{"compound": "orthorhombic PdNiSi", "space_group": "Amm2", "method": "PBEsol", "average DOS within approximately ±0.2 eV of the Fermi level [states/eV per atom]": 0.253}
{"compound": "cubic Ni₃CdN", "space_group": "Pm3̄m", "method": "PBEsol", "average DOS within approximately ±0.2 eV of the Fermi level [states/eV per atom]": 0.635}